Crystal; Space group; System; Functional; Remark; Result
OH-terminated α-cristobalite SiO2(101) with 4.9 single Si-OH groups per nm²; -; "band of the skeletal bend at N bonded to two C and Hf (mixed with the skeletal bend at Hf bonded to three N and two O; bend of OH bonded to Hf and Si; the 3rd highest in wavenumber of 3 such; one mode per cell) at the reacting site after the step O-H* + Hf(NEt2)4 → O-Hf(NEt2)3* + HNEt2, A_cell = 1.6 nm²"; rev-vdW-DF2; "such values missed their lab check in r2SCAN+rVV10; the product may have lower forms"; harmonic frequency 394 cm^-1
Ir(111) + 8.8 F nm⁻² (terrace); -; etch step *IrF5 + *F → IrF6(g) (the Ir is an adatom, and takes F from the terrace), A = 1.02 nm² per surface cell; r2SCAN+rVV10; not checked against measurements; energy of reaction forming the adsorbed product, lowest-energy structure found 0.65 eV
intermediate of the gas-phase silylation Ir(acac)(cod) + SiH2Cl2 → Ir(SiHCl2)(cod) + Hacac; -; "singlet, whose only reacting bonds are the old Ir-O and the new Ir-Si; Hacac: acetylacetone (enol), acac: acetylacetonate, cod: 1,5-cyclooctadiene"; PBE0-D3(BJ)//ωB97X-D3(BJ); not checked against measurements; H_rel (298 K, separated reactants as zero) -74.6 kJ mol⁻¹
bare Cu2O(111); -; "surface Cu atom (bonded to 2 H and O, and to Si of the adsorbate; 0.3 Å below the adsorbate-free surface's top heavy atom) beside reacted SiH3(NiPr2) (split into C6H16NSi (on Cu and O) and H (on Cu)), coverage 0.81 per nm²"; HSE06 ΔSCF on r2SCAN+rVV10 geometries; "its lab check passed, but had no case like this; another termination may be more stable; the surface is metastable, as it has a lower form; includes a rearrangement of the slab; other products may be lower; less sure for a transition metal in a compound"; copper 2p3/2 core-electron binding energy shift (ΔCEBE) from the same level in the substrate 0.74 eV
Br-decorated Ge dangling-bond defect (two Ge-Ge back bonds, one Ge-O back bond) close to the Ge(001)-GeO2 interface; -; d_int = 0.8 Å (in Ge, from interface #1); r2SCAN; "one site in one model; the site was built around H, so may be tight; a lower structure may be missing; not checked against measurements"; "passivation energy relative to Br2 molecules (negative if exothermic) with the Fermi level at Ge midgap -0.86 eV; ΔE_pass (from HBr, 1/2 H2 released, E_F at Ge midgap, negative if exothermic) -0.33 eV"
a-InZnO (In:Zn = 2:1); -; "O atom (bonded to 2 In and 2 Zn; 3.31 Å from the defect) at an O vacancy (charge +2; the missing O was bonded to 2 In and 1 Zn; nearest metals In at 2.4 Å, Zn at 2.6 Å, In at 2.8 Å, In at 3.0 Å and In at 3.1 Å)"; LAK on r2SCAN geometries; "such values missed their lab check; a learned potential made the glass"; NQCC C_Q for ¹⁷O 2.36 MHz
β-Si3N4; -; C(N)-Si(N) pair, energetically preferred configuration in each charge state; HSE06; not checked against measurements; "ΔE_f (q = 0) at a hydrostatic volume change ΔV/V_0 = -1.5% 444 meV; ΔE_f (q = 0) at a hydrostatic volume change ΔV/V_0 = +1.5% -439 meV; strain-induced shift in formation energy under -2% in-plane biaxial strain on (001), charge state q = 0 1448 meV; strain-induced shift in formation energy under +2% in-plane biaxial strain on (001), charge state q = 0 -1513 meV; E_form(ε = -1%) − E_form(ε = 0), uniaxial σ ∥ [100], q = 0, lowest-energy orientation 209 meV; E_form(ε = +1%) − E_form(ε = 0), uniaxial σ ∥ [100], q = 0, lowest-energy orientation -219 meV"
α-Al2O3; R-3c; Y on Al's site next to interstitial O, charge +1, spin 1/2, about C1 symmetry, nucleus: Y with 10 O at 2.02 to 3.05 Å, part of the defect, 2.45 Å from the atom with the most spin; PBEsol on HSE06 geometries; -; Voronoi atomic spin population ρ -0.003 electrons